Relaxed structures from a DFT study of P on O's site in free-standing monolayer BiOCl

They can include metastable forms and reference structures, such as a clean host or a free molecule. Learned potentials proposed many of the starting structures, and made any amorphous part.

A slab (Bi50Cl50O49P, charge +1), relaxed in r2SCAN+rVV10:
150
Lattice="19.2536 0 0 0 19.2536 0 0 0 21" pbc="T T F"
Cl 4.037 18.973 7.67
Cl 15.221 18.959 7.664
Cl 0.008 19.165 7.704
Cl 7.728 3.861 7.924
Cl 11.524 3.858 7.923
Cl 3.898 3.957 7.903
Cl 15.355 3.951 7.901
Cl 0.004 15.294 7.864
Cl 3.879 15.315 7.891
Cl 15.378 15.311 7.89
Cl 7.72 15.373 7.933
Cl 11.534 15.372 7.933
Cl 7.737 19.244 7.917
Cl 11.517 19.24 7.916
Cl 7.73 7.734 7.966
Cl 11.523 7.734 7.966
Cl -0.001 7.778 7.976
Cl 3.907 7.772 7.967
Cl 15.343 7.771 7.968
Cl 0 11.512 7.96
Cl 3.857 11.536 7.955
Cl 15.398 11.536 7.956
Cl 7.717 11.566 7.961
Cl 11.536 11.565 7.961
Cl 19.25 3.758 8.147
Bi 2.289 1.604 8.889
Bi 16.959 1.601 8.882
Bi 1.971 17.173 9.178
Bi 17.28 17.173 9.178
Bi 9.627 1.927 9.308
Bi 5.879 1.977 9.277
Bi 13.373 1.984 9.277
Bi 5.819 5.829 9.336
Bi 13.437 5.834 9.336
Bi 1.946 13.405 9.292
Bi 17.306 13.405 9.292
Bi 5.808 13.455 9.328
Bi 9.627 13.482 9.338
Bi 13.446 13.456 9.328
Bi 5.82 17.297 9.276
Bi 9.627 17.326 9.317
Bi 13.432 17.301 9.275
Bi 9.627 5.797 9.351
Bi 2.016 5.879 9.415
Bi 17.244 5.882 9.416
Bi 1.95 9.625 9.358
Bi 5.805 9.644 9.361
Bi 13.451 9.645 9.361
Bi 17.307 9.625 9.359
Bi 9.628 9.653 9.36
P 19.248 2.487 9.865
O 1.974 19.189 10.32
O 17.282 19.189 10.317
O 3.848 1.919 10.438
O 15.407 1.918 10.434
O 0.001 17.255 10.439
O 5.797 3.85 10.546
O 13.456 3.85 10.545
O 1.93 15.367 10.528
O 17.325 15.367 10.528
O 3.856 17.285 10.493
O 15.399 17.284 10.49
O 5.783 19.248 10.508
O 13.471 19.247 10.507
O 9.627 0.002 10.572
O 7.704 1.926 10.566
O 11.55 1.926 10.566
O 9.627 3.849 10.598
O 7.717 5.787 10.625
O 11.538 5.787 10.625
O 0.001 5.898 10.605
O 3.957 5.874 10.62
O 15.295 5.875 10.621
O 9.627 7.714 10.62
O 5.84 7.751 10.629
O 13.414 7.752 10.628
O 0 9.625 10.628
O 3.885 9.653 10.629
O 7.729 9.662 10.646
O 11.525 9.663 10.645
O 15.369 9.653 10.629
O 1.934 11.547 10.617
O 17.32 11.547 10.617
O 5.796 11.57 10.632
O 9.627 11.582 10.633
O 13.459 11.571 10.632
O 0.001 13.443 10.56
O 3.859 13.468 10.586
O 7.709 13.491 10.615
O 11.544 13.491 10.615
O 15.396 13.469 10.585
O 5.783 15.381 10.59
O 9.627 15.405 10.609
O 13.47 15.381 10.59
O 7.711 17.318 10.585
O 11.543 17.317 10.584
O 2.01 4.117 10.681
O 17.244 4.121 10.683
O 1.97 7.744 10.68
O 17.284 7.743 10.68
Bi 3.87 0.003 11.726
Bi 15.384 0.009 11.725
Bi 0 19.053 11.67
Bi 3.824 3.88 11.816
Bi 15.435 3.887 11.818
Bi 0 15.318 11.781
Bi 3.883 15.384 11.804
Bi 15.37 15.387 11.803
Bi 7.699 19.244 11.84
Bi 11.556 19.246 11.839
Bi 7.702 3.866 11.865
Bi 11.554 3.869 11.865
Bi 0.004 4.099 11.942
Bi 3.916 7.742 11.937
Bi 7.723 7.726 11.905
Bi 11.533 7.728 11.905
Bi 15.343 7.744 11.937
Bi 0.005 7.774 11.921
Bi 0 11.553 11.884
Bi 3.871 11.561 11.886
Bi 7.718 11.571 11.903
Bi 11.537 11.572 11.903
Bi 15.383 11.562 11.886
Bi 7.713 15.403 11.871
Bi 11.541 15.404 11.87
Cl 1.849 1.91 12.991
Cl 17.402 1.906 12.987
Cl 1.769 17.496 13.116
Cl 17.487 17.495 13.115
Cl 5.745 1.847 13.164
Cl 13.512 1.841 13.162
Cl 9.627 1.899 13.209
Cl 1.894 13.524 13.226
Cl 17.362 13.524 13.225
Cl 5.716 17.367 13.185
Cl 9.626 17.358 13.236
Cl 13.539 17.365 13.184
Cl 9.627 5.736 13.256
Cl 5.822 5.782 13.25
Cl 13.428 5.779 13.251
Cl 2.05 5.89 13.336
Cl 17.193 5.883 13.336
Cl 1.929 9.673 13.278
Cl 5.804 9.669 13.295
Cl 9.627 9.661 13.294
Cl 13.449 9.67 13.295
Cl 17.321 9.673 13.278
Cl 5.746 13.531 13.256
Cl 9.626 13.528 13.276
Cl 13.508 13.531 13.256

A slab (Bi50Cl50O49P, net moment 1 μB), relaxed in HSE06:
150
Lattice="19.2772 0 0 0 19.2772 0 0 0 21" pbc="T T F"
Cl 15.256 19.045 7.629
Cl 4.004 3.943 7.698
Cl 3.965 19.145 7.737
Cl 19.133 19.24 7.711
Cl 11.546 3.843 7.806
Cl 7.735 3.851 7.814
Cl 15.384 3.977 7.843
Cl 7.721 7.725 7.822
Cl 11.542 7.744 7.825
Cl 3.884 7.76 7.842
Cl 15.442 11.542 7.838
Cl 19.269 11.537 7.848
Cl 3.848 11.562 7.826
Cl 7.713 11.576 7.817
Cl 11.559 11.563 7.823
Cl 0.009 15.346 7.793
Cl 15.389 15.337 7.798
Cl 3.869 15.378 7.796
Cl 7.728 15.391 7.805
Cl 11.559 15.386 7.809
Cl 7.738 19.272 7.794
Cl 11.541 19.27 7.808
Cl 0.027 3.856 7.923
Cl 15.401 7.744 7.868
Cl 19.263 7.746 7.885
Bi 17.103 1.642 8.873
Bi 2.195 1.993 9.048
Bi 5.88 1.922 9.187
Bi 9.65 1.92 9.205
Bi 13.427 1.972 9.204
Bi 5.793 5.811 9.216
Bi 9.633 5.801 9.231
Bi 13.473 5.834 9.23
Bi 1.945 9.629 9.245
Bi 5.794 9.645 9.232
Bi 13.477 9.647 9.248
Bi 9.637 9.654 9.231
Bi 17.333 13.446 9.211
Bi 1.935 13.468 9.206
Bi 5.81 13.476 9.213
Bi 9.643 13.486 9.222
Bi 13.479 13.473 9.229
Bi 1.987 17.297 9.173
Bi 5.818 17.326 9.184
Bi 9.651 17.334 9.22
Bi 13.472 17.317 9.19
Bi 17.323 17.254 9.154
Bi 1.942 5.79 9.287
Bi 17.339 9.621 9.263
Bi 17.326 5.813 9.353
P 19.193 2.199 10.311
O 2.201 3.869 10.317
O 17.204 19.199 10.275
O 3.931 1.866 10.444
O 15.415 1.966 10.411
O 5.792 3.856 10.445
O 13.442 3.862 10.45
O 3.895 17.302 10.427
O 15.384 17.283 10.438
O 19.272 17.325 10.415
O 1.994 19.179 10.431
O 5.83 19.243 10.435
O 13.502 19.269 10.425
O 7.719 1.922 10.465
O 11.566 1.919 10.463
O 9.639 3.851 10.475
O 7.722 5.787 10.491
O 11.54 5.801 10.505
O 3.915 5.858 10.507
O 15.303 5.86 10.52
O 1.951 7.75 10.548
O 5.824 7.745 10.493
O 9.628 7.724 10.483
O 13.434 7.76 10.51
O 0.002 9.633 10.524
O 15.411 9.646 10.513
O 3.878 9.656 10.495
O 7.721 9.663 10.499
O 11.538 9.665 10.501
O 1.933 11.562 10.496
O 5.79 11.578 10.493
O 9.633 11.578 10.497
O 13.487 11.563 10.512
O 17.351 11.562 10.504
O 0.006 13.478 10.472
O 3.86 13.492 10.474
O 7.719 13.493 10.48
O 11.559 13.482 10.492
O 15.417 13.479 10.483
O 1.936 15.419 10.453
O 5.799 15.393 10.477
O 9.65 15.407 10.482
O 13.477 15.379 10.485
O 17.347 15.387 10.468
O 7.735 17.322 10.474
O 11.562 17.333 10.48
O 9.643 19.269 10.464
O 0.068 5.804 10.591
O 17.343 7.705 10.578
O 17.251 4.183 10.78
Bi 15.422 19.268 11.636
Bi 3.873 3.861 11.7
Bi 7.709 3.865 11.735
Bi 11.533 3.872 11.744
Bi 3.867 11.565 11.744
Bi 3.894 15.389 11.701
Bi 7.725 15.41 11.739
Bi 11.563 15.406 11.747
Bi 15.393 15.404 11.721
Bi 19.263 15.361 11.703
Bi 0.154 19.097 11.719
Bi 3.91 19.262 11.683
Bi 7.73 19.254 11.731
Bi 11.58 19.263 11.729
Bi 15.338 3.867 11.758
Bi 3.894 7.723 11.777
Bi 7.714 7.726 11.752
Bi 11.543 7.729 11.761
Bi 15.376 7.731 11.803
Bi 0.042 7.775 11.797
Bi 0.004 11.57 11.763
Bi 7.718 11.569 11.755
Bi 11.552 11.57 11.763
Bi 15.413 11.563 11.761
Bi 19.022 4.087 12.089
Cl 1.93 1.852 13.054
Cl 5.819 1.88 13.112
Cl 9.643 1.911 13.116
Cl 13.452 1.875 13.114
Cl 17.317 2.032 13.148
Cl 5.835 5.795 13.142
Cl 9.624 5.752 13.15
Cl 1.912 13.521 13.136
Cl 5.767 13.518 13.147
Cl 17.385 13.516 13.145
Cl 5.799 17.335 13.124
Cl 1.848 17.417 13.147
Cl 9.649 17.358 13.14
Cl 13.505 17.351 13.111
Cl 17.391 17.409 13.072
Cl 2.069 5.834 13.181
Cl 13.408 5.815 13.171
Cl 1.931 9.676 13.181
Cl 5.808 9.672 13.167
Cl 9.623 9.665 13.169
Cl 13.467 9.668 13.18
Cl 17.35 9.691 13.172
Cl 9.638 13.508 13.161
Cl 13.5 13.506 13.159
Cl 17.183 5.968 13.371

A slab (Bi50Cl50O49P, charge -1), relaxed in r2SCAN+rVV10:
150
Lattice="19.2536 0 0 0 19.2536 0 0 0 21" pbc="T T F"
Cl 4.005 4.018 7.705
Cl 15.251 19.089 7.704
Cl 7.723 0.003 7.809
Cl 0.103 3.909 7.783
Cl 7.722 3.858 7.821
Cl 11.532 3.85 7.809
Cl 15.333 3.971 7.817
Cl 7.711 7.728 7.815
Cl 11.534 7.73 7.813
Cl 15.39 7.738 7.847
Cl 3.884 7.768 7.832
Cl 11.545 11.546 7.817
Cl 15.418 11.543 7.838
Cl 3.838 11.562 7.84
Cl 7.708 11.556 7.818
Cl 15.368 15.336 7.829
Cl 3.867 15.366 7.847
Cl 7.722 15.371 7.813
Cl 11.541 15.377 7.813
Cl 3.92 19.131 7.82
Cl 19.153 19.187 7.783
Cl 11.53 19.25 7.82
Cl 19.245 7.76 7.856
Cl 0.002 11.553 7.864
Cl 0.008 15.344 7.854
Bi 17.166 1.746 9.026
Bi 2.091 2.113 9.024
Bi 5.81 1.904 9.216
Bi 9.627 1.924 9.206
Bi 13.443 1.948 9.215
Bi 1.948 5.828 9.24
Bi 5.791 5.812 9.216
Bi 9.621 5.783 9.227
Bi 13.46 5.81 9.217
Bi 5.788 9.645 9.24
Bi 9.625 9.638 9.227
Bi 13.463 9.634 9.237
Bi 5.791 13.471 9.237
Bi 9.629 13.466 9.226
Bi 13.466 13.459 9.236
Bi 5.791 17.294 9.217
Bi 9.632 17.321 9.225
Bi 13.465 17.294 9.212
Bi 17.307 17.281 9.235
Bi 17.313 5.789 9.293
Bi 1.936 9.644 9.253
Bi 17.323 9.62 9.254
Bi 1.93 13.483 9.253
Bi 17.317 13.462 9.25
Bi 1.938 17.318 9.292
O 2.127 3.927 10.356
O 17.127 19.179 10.354
O 9.626 0.003 10.475
P 0.002 1.924 10.496
O 3.868 1.882 10.472
O 7.7 1.928 10.474
O 11.554 1.924 10.472
O 15.388 1.969 10.473
O 9.627 3.849 10.477
O 5.771 3.854 10.459
O 13.44 3.866 10.461
O 0.045 5.793 10.528
O 7.713 5.784 10.497
O 11.531 5.792 10.498
O 15.326 5.838 10.498
O 3.914 5.856 10.503
O 1.94 7.74 10.54
O 5.814 7.746 10.502
O 9.619 7.713 10.487
O 13.434 7.739 10.5
O 17.325 7.696 10.541
O -0.002 9.625 10.527
O 7.717 9.646 10.503
O 11.534 9.64 10.497
O 15.398 9.637 10.503
O 3.866 9.65 10.504
O 13.467 11.543 10.514
O 1.923 11.553 10.523
O 5.787 11.561 10.516
O 9.627 11.551 10.5
O 17.331 11.552 10.522
O 0.003 13.48 10.526
O 3.858 13.467 10.504
O 7.722 13.462 10.497
O 11.539 13.456 10.502
O 15.387 13.454 10.501
O 1.928 15.408 10.541
O 5.821 15.364 10.501
O 9.636 15.391 10.485
O 13.438 15.359 10.497
O 17.312 15.365 10.536
O 15.34 17.25 10.499
O 3.931 17.265 10.499
O 7.725 17.312 10.498
O 11.542 17.322 10.496
O 19.209 17.311 10.525
O 5.814 19.239 10.462
O 13.482 19.251 10.458
O 17.254 4.052 10.644
O 1.998 19.046 10.649
Bi 3.864 3.866 11.708
Bi 7.697 3.854 11.748
Bi 11.539 3.861 11.748
Bi 7.716 19.243 11.749
Bi 11.561 19.247 11.745
Bi 15.395 19.243 11.706
Bi 15.36 3.873 11.762
Bi 0.023 7.737 11.786
Bi 3.887 7.721 11.786
Bi 7.711 7.716 11.764
Bi 11.535 7.713 11.762
Bi 15.367 7.715 11.786
Bi 15.395 11.548 11.773
Bi -0.001 11.555 11.793
Bi 3.861 11.56 11.774
Bi 7.715 11.555 11.774
Bi 11.542 11.551 11.773
Bi 3.887 15.392 11.786
Bi 7.721 15.393 11.762
Bi 11.547 15.388 11.761
Bi 15.371 15.389 11.781
Bi 19.234 15.372 11.783
Bi 3.896 19.234 11.762
Bi 19.078 4.015 11.967
Bi 0.178 19.093 11.97
Cl 5.835 1.934 13.145
Cl 9.625 1.929 13.134
Cl 13.417 1.917 13.143
Cl 1.988 1.818 13.216
Cl 17.265 2.02 13.214
Cl 2.046 5.842 13.181
Cl 5.811 5.79 13.154
Cl 9.617 5.764 13.162
Cl 13.414 5.809 13.169
Cl 1.922 9.645 13.192
Cl 5.803 9.645 13.189
Cl 9.623 9.633 13.184
Cl 13.456 9.635 13.186
Cl 17.326 9.646 13.178
Cl 1.928 13.456 13.179
Cl 5.8 13.466 13.186
Cl 9.632 13.468 13.183
Cl 13.448 13.457 13.187
Cl 17.329 13.455 13.19
Cl 5.844 17.293 13.17
Cl 9.635 17.342 13.161
Cl 13.437 17.315 13.152
Cl 17.202 17.254 13.18
Cl 17.166 5.922 13.294
Cl 2.086 17.172 13.296

A slab (Bi50Cl50O49P, charge -1), relaxed in r2SCAN+rVV10:
150
Lattice="19.2536 0 0 0 19.2536 0 0 0 21" pbc="T T F"
Cl 15.254 4.019 7.706
Cl 3.996 19.081 7.705
Cl 11.534 0.004 7.812
Cl 7.719 3.846 7.811
Cl 11.533 3.853 7.823
Cl 19.151 3.912 7.786
Cl 3.916 3.977 7.819
Cl 3.866 7.741 7.846
Cl 7.721 7.728 7.815
Cl 11.538 7.725 7.816
Cl 15.365 7.771 7.832
Cl 3.833 11.542 7.839
Cl 7.708 11.547 7.817
Cl 11.544 11.558 7.817
Cl 15.417 11.563 7.84
Cl 3.885 15.332 7.832
Cl 7.713 15.379 7.816
Cl 11.53 15.376 7.815
Cl 15.385 15.364 7.847
Cl 15.336 19.125 7.818
Cl 0.1 19.192 7.786
Cl 7.719 19.25 7.823
Cl 0.006 7.76 7.853
Cl -0.002 11.553 7.864
Cl 19.244 15.346 7.855
Bi 2.091 1.75 9.032
Bi 17.163 2.1 9.032
Bi 5.812 1.949 9.219
Bi 9.626 1.926 9.21
Bi 13.44 1.902 9.22
Bi 5.79 5.809 9.219
Bi 9.63 5.787 9.229
Bi 13.463 5.806 9.215
Bi 17.306 5.819 9.237
Bi 5.789 9.633 9.238
Bi 9.628 9.638 9.227
Bi 13.464 9.642 9.239
Bi 17.314 9.641 9.249
Bi 1.937 13.463 9.249
Bi 5.787 13.462 9.238
Bi 9.623 13.465 9.227
Bi 13.462 13.471 9.238
Bi 1.945 17.285 9.238
Bi 5.788 17.298 9.215
Bi 9.62 17.318 9.228
Bi 13.461 17.295 9.219
Bi 1.938 5.787 9.288
Bi 1.93 9.623 9.252
Bi 17.322 13.481 9.253
Bi 17.313 17.317 9.29
O 17.127 3.925 10.36
O 2.125 19.179 10.359
O 9.625 0.003 10.48
P 0 1.924 10.5
O 7.698 1.923 10.475
O 11.553 1.927 10.475
O 15.383 1.881 10.477
O 3.868 1.968 10.476
O 9.626 3.847 10.48
O 5.812 3.866 10.464
O 13.481 3.854 10.46
O 3.928 5.838 10.499
O 7.724 5.792 10.5
O 11.54 5.783 10.498
O 19.209 5.795 10.523
O 15.339 5.854 10.503
O 1.928 7.697 10.541
O 5.82 7.74 10.501
O 9.634 7.712 10.486
O 13.438 7.746 10.5
O 17.31 7.739 10.537
O 0.001 9.624 10.526
O 3.856 9.638 10.503
O 7.721 9.641 10.498
O 11.536 9.647 10.504
O 15.386 9.65 10.502
O 5.786 11.543 10.515
O 1.921 11.551 10.522
O 9.626 11.552 10.501
O 13.465 11.561 10.515
O 17.33 11.552 10.522
O 3.865 13.453 10.501
O 7.715 13.457 10.503
O 11.53 13.463 10.498
O 15.394 13.466 10.503
O 19.25 13.479 10.526
O 1.94 15.365 10.537
O 5.813 15.357 10.5
O 9.617 15.391 10.486
O 13.431 15.364 10.501
O 17.323 15.407 10.541
O 3.912 17.249 10.502
O 0.043 17.309 10.525
O 7.711 17.321 10.498
O 11.527 17.312 10.5
O 15.323 17.265 10.499
O 5.771 19.249 10.46
O 13.439 19.237 10.465
O 1.999 4.05 10.639
O 17.253 19.053 10.642
Bi 11.555 3.857 11.749
Bi 15.391 3.865 11.711
Bi 3.861 19.239 11.711
Bi 7.696 19.248 11.749
Bi 3.892 3.872 11.763
Bi 7.714 3.863 11.752
Bi 3.879 7.714 11.786
Bi 7.715 7.713 11.763
Bi 11.544 7.716 11.764
Bi 15.368 7.717 11.783
Bi 19.229 7.737 11.781
Bi 3.86 11.546 11.773
Bi 7.712 11.549 11.774
Bi -0.001 11.552 11.791
Bi 11.539 11.554 11.775
Bi 15.391 11.557 11.773
Bi 0.022 15.366 11.782
Bi 3.882 15.387 11.782
Bi 7.707 15.389 11.763
Bi 11.535 15.391 11.763
Bi 15.371 15.39 11.786
Bi 11.536 19.24 11.752
Bi 15.359 19.233 11.764
Bi 0.174 4.015 11.967
Bi 19.078 19.088 11.969
Cl 5.834 1.917 13.147
Cl 9.626 1.924 13.137
Cl 13.42 1.933 13.147
Cl 17.268 1.823 13.215
Cl 1.987 2.023 13.213
Cl 5.844 5.811 13.169
Cl 9.636 5.759 13.162
Cl 13.435 5.793 13.155
Cl 17.198 5.841 13.183
Cl 1.927 9.645 13.179
Cl 5.798 9.639 13.186
Cl 9.631 9.634 13.184
Cl 13.449 9.648 13.186
Cl 17.331 9.645 13.19
Cl 1.919 13.46 13.19
Cl 5.801 13.457 13.186
Cl 9.62 13.471 13.184
Cl 13.452 13.466 13.185
Cl 17.323 13.46 13.178
Cl 2.051 17.261 13.183
Cl 5.813 17.311 13.154
Cl 9.615 17.344 13.162
Cl 13.406 17.292 13.169
Cl 2.092 5.921 13.294
Cl 17.156 17.181 13.295

A slab (Bi50Cl50O49P, charge -1), relaxed in HSE06:
150
Lattice="19.2772 0 0 0 19.2772 0 0 0 21" pbc="T T F"
Cl 15.255 4.034 7.678
Cl 4.019 19.096 7.68
Cl 11.547 0.007 7.799
Cl 7.729 3.849 7.799
Cl 11.543 3.859 7.814
Cl 19.123 3.911 7.768
Cl 3.926 3.986 7.817
Cl 7.732 7.741 7.807
Cl 11.557 7.737 7.808
Cl 3.87 7.753 7.846
Cl 15.381 7.79 7.827
Cl 3.831 11.551 7.838
Cl 7.718 11.558 7.813
Cl 11.56 11.574 7.813
Cl 15.446 11.58 7.838
Cl 3.897 15.341 7.827
Cl 7.72 15.395 7.808
Cl 11.545 15.39 7.807
Cl 15.408 15.379 7.846
Cl 15.351 19.146 7.817
Cl 0.152 19.218 7.769
Cl 7.733 19.274 7.814
Cl 0.009 7.773 7.852
Cl 0 11.565 7.866
Cl 19.268 15.358 7.852
Bi 2.09 1.699 9.01
Bi 17.187 2.157 9.008
Bi 9.639 1.928 9.207
Bi 13.455 1.895 9.217
Bi 5.823 1.961 9.218
Bi 5.798 5.818 9.22
Bi 9.646 5.797 9.23
Bi 13.485 5.818 9.213
Bi 17.337 5.843 9.245
Bi 5.798 9.645 9.248
Bi 9.641 9.652 9.232
Bi 13.484 9.655 9.248
Bi 5.793 13.478 9.248
Bi 9.636 13.481 9.232
Bi 13.479 13.488 9.249
Bi 1.942 17.291 9.245
Bi 5.792 17.314 9.214
Bi 9.631 17.335 9.23
Bi 13.481 17.315 9.22
Bi 1.944 5.807 9.317
Bi 1.935 9.637 9.267
Bi 17.335 9.661 9.263
Bi 1.942 13.473 9.264
Bi 17.342 13.498 9.267
Bi 17.335 17.327 9.317
O 17.107 3.931 10.314
O 2.169 19.201 10.317
O 9.638 0.003 10.472
P 0 1.928 10.5
O 7.708 1.925 10.467
O 11.569 1.93 10.467
O 15.401 1.874 10.467
O 3.876 1.98 10.469
O 5.829 3.875 10.456
O 9.639 3.852 10.472
O 13.503 3.861 10.451
O 3.943 5.85 10.498
O 7.739 5.801 10.495
O 11.556 5.789 10.492
O 19.224 5.803 10.532
O 15.355 5.87 10.502
O 1.933 7.701 10.548
O 9.651 7.723 10.482
O 5.832 7.752 10.502
O 13.453 7.759 10.498
O 17.33 7.757 10.544
O 0.003 9.635 10.533
O 3.862 9.649 10.508
O 7.734 9.653 10.497
O 11.552 9.661 10.503
O 15.404 9.666 10.505
O 1.925 11.565 10.528
O 5.795 11.554 10.519
O 9.639 11.566 10.5
O 13.482 11.578 10.519
O 17.353 11.566 10.527
O 3.874 13.466 10.505
O 7.726 13.471 10.503
O 11.543 13.479 10.497
O 15.416 13.483 10.508
O 19.275 13.497 10.534
O 1.948 15.375 10.544
O 5.824 15.373 10.498
O 9.627 15.41 10.482
O 13.446 15.381 10.502
O 17.344 15.43 10.548
O 0.053 17.328 10.532
O 3.922 17.262 10.502
O 7.721 17.343 10.492
O 11.538 17.331 10.495
O 15.335 17.283 10.498
O 5.774 19.272 10.452
O 13.447 19.257 10.455
O 2.005 4.098 10.685
O 17.274 19.036 10.685
Bi 7.734 3.87 11.737
Bi 11.57 3.862 11.733
Bi 15.399 3.872 11.683
Bi 3.879 19.262 11.683
Bi 7.708 19.27 11.733
Bi 11.544 19.263 11.736
Bi 3.916 3.871 11.755
Bi 3.891 7.721 11.787
Bi 7.728 7.721 11.752
Bi 11.561 7.726 11.751
Bi 15.387 7.725 11.78
Bi 19.245 7.751 11.782
Bi 0 11.567 11.793
Bi 3.87 11.559 11.77
Bi 7.725 11.564 11.767
Bi 11.553 11.569 11.767
Bi 15.407 11.574 11.77
Bi 0.032 15.383 11.783
Bi 3.89 15.408 11.78
Bi 7.717 15.407 11.752
Bi 11.55 15.412 11.752
Bi 15.386 15.413 11.787
Bi 15.363 19.264 11.754
Bi 0.231 4.018 11.991
Bi 19.048 19.116 11.992
Cl 5.846 1.919 13.148
Cl 9.638 1.928 13.134
Cl 13.431 1.936 13.147
Cl 17.291 1.773 13.233
Cl 1.983 2.08 13.232
Cl 5.863 5.824 13.173
Cl 9.653 5.759 13.163
Cl 13.452 5.797 13.154
Cl 17.218 5.852 13.183
Cl 5.809 9.647 13.193
Cl 9.646 9.645 13.187
Cl 1.931 9.66 13.186
Cl 13.464 9.66 13.193
Cl 17.357 9.656 13.201
Cl 1.921 13.474 13.202
Cl 5.814 13.472 13.193
Cl 9.631 13.487 13.187
Cl 13.469 13.484 13.192
Cl 17.347 13.47 13.186
Cl 2.059 17.277 13.183
Cl 5.826 17.335 13.154
Cl 13.414 17.308 13.173
Cl 9.624 17.373 13.163
Cl 2.109 5.948 13.322
Cl 17.171 17.183 13.321

A slab (Bi50Cl50O49P, charge -2, net moment 1 μB), relaxed in r2SCAN+rVV10:
150
Lattice="19.2536 0 0 0 19.2536 0 0 0 21" pbc="T T F"
Cl 15.183 19.144 7.596
Cl 3.964 3.989 7.738
Cl 11.532 7.714 7.748
Cl 11.529 11.536 7.738
Cl 7.708 11.56 7.747
Cl 0.019 15.28 7.73
Cl 15.325 15.307 7.739
Cl 11.516 15.388 7.745
Cl 7.694 0.018 7.793
Cl 11.511 0.004 7.774
Cl 7.714 3.839 7.777
Cl 11.535 3.844 7.759
Cl 0.097 3.86 7.822
Cl 15.335 3.97 7.773
Cl 7.716 7.718 7.752
Cl 15.389 7.729 7.787
Cl 0.003 7.751 7.799
Cl 3.879 7.767 7.769
Cl 0.002 11.539 7.799
Cl 15.409 11.52 7.757
Cl 3.84 11.566 7.772
Cl 3.881 15.384 7.82
Cl 7.706 15.398 7.768
Cl 3.903 19.186 7.847
Cl 19.187 19.191 7.768
Bi 17.193 1.745 9.031
Bi 2.031 2.088 9.146
Bi 5.784 1.92 9.24
Bi 9.623 1.921 9.182
Bi 13.463 1.946 9.175
Bi 1.967 5.828 9.239
Bi 5.788 5.797 9.196
Bi 9.625 5.777 9.187
Bi 13.472 5.797 9.183
Bi 1.935 9.648 9.198
Bi 5.794 9.643 9.185
Bi 9.624 9.633 9.169
Bi 13.459 9.622 9.183
Bi 17.32 9.615 9.201
Bi 17.305 13.449 9.185
Bi 1.934 13.501 9.206
Bi 5.784 13.483 9.196
Bi 9.617 13.471 9.174
Bi 13.45 13.451 9.17
Bi 17.322 17.247 9.158
Bi 5.759 17.314 9.227
Bi 9.618 17.332 9.192
Bi 13.469 17.292 9.153
Bi 17.326 5.779 9.272
Bi 1.874 17.338 9.324
O 17.009 19.147 10.177
O 11.559 1.919 10.436
O 15.396 1.983 10.443
O 9.632 3.847 10.442
O 5.811 3.863 10.441
O 13.449 3.867 10.431
O 9.625 7.71 10.433
O 7.723 9.646 10.446
O 11.527 9.633 10.439
O 15.39 9.635 10.443
O 3.872 9.659 10.439
O 9.623 11.549 10.435
O 15.36 13.424 10.424
O 11.522 13.452 10.443
O 13.417 15.344 10.424
O 9.626 15.398 10.436
O 19.18 17.148 10.379
O 11.543 17.323 10.443
O 13.496 19.245 10.409
O 5.789 0.001 10.497
O 9.627 0.002 10.452
O 3.847 1.901 10.543
O 7.709 1.92 10.463
O 2.062 3.956 10.454
O 0.045 5.828 10.499
O 7.723 5.791 10.463
O 11.531 5.787 10.456
O 15.332 5.835 10.464
O 3.911 5.89 10.457
O 13.434 7.735 10.452
O 17.32 7.705 10.502
O 1.941 7.758 10.5
O 5.83 7.753 10.454
O 19.248 9.631 10.472
O 13.447 11.531 10.451
O 1.92 11.556 10.469
O 5.8 11.557 10.461
O 17.325 11.55 10.461
O 3.869 13.453 10.457
O 7.723 13.468 10.453
O 19.248 13.488 10.457
O 17.26 15.325 10.483
O 1.96 15.392 10.523
O 5.821 15.365 10.468
O 15.326 17.211 10.451
O 3.938 17.285 10.543
O 7.714 17.326 10.479
P 19.215 1.848 10.646
O 17.282 4.06 10.626
O 1.965 19.017 10.737
Bi 15.412 19.206 11.636
Bi 7.703 3.861 11.718
Bi 11.553 3.854 11.708
Bi 15.39 3.862 11.733
Bi 3.893 7.736 11.735
Bi 7.718 7.72 11.717
Bi 11.536 7.708 11.712
Bi 15.371 7.714 11.744
Bi 0.02 7.76 11.747
Bi 11.532 11.546 11.712
Bi 15.381 11.546 11.709
Bi 3.86 11.561 11.719
Bi 7.712 11.554 11.718
Bi 19.252 11.57 11.733
Bi 7.714 15.395 11.722
Bi 11.543 15.389 11.7
Bi 15.353 15.366 11.728
Bi 19.194 15.39 11.713
Bi 11.571 19.246 11.704
Bi 7.722 19.251 11.74
Bi 3.853 3.872 11.786
Bi 3.87 15.38 11.774
Bi 3.883 19.223 11.792
Bi 19.161 4.044 11.945
Bi 0.233 19.178 12.267
Cl 9.652 1.917 13.121
Cl 13.423 1.907 13.109
Cl 5.849 5.838 13.147
Cl 9.636 5.778 13.137
Cl 13.411 5.816 13.139
Cl 9.63 9.635 13.148
Cl 13.445 9.637 13.147
Cl 17.318 9.656 13.138
Cl 1.94 13.412 13.142
Cl 13.422 13.429 13.145
Cl 17.296 13.416 13.144
Cl 9.633 13.467 13.144
Cl 9.65 17.337 13.135
Cl 13.423 17.298 13.112
Cl 5.882 1.969 13.156
Cl 2.088 5.932 13.181
Cl 1.918 9.666 13.152
Cl 5.821 9.658 13.154
Cl 5.819 13.443 13.16
Cl 17.121 17.148 13.2
Cl 5.861 17.289 13.182
Cl 17.233 1.999 13.256
Cl 17.154 5.954 13.274
Cl 2.113 17.054 13.34
Cl 2.24 2.302 13.404
